DFT results

Task: estimate the r2SCAN meta-GGA result for Lu2BC2 in No. 139.
Answer: net magnetic moment 0.00 μB per atom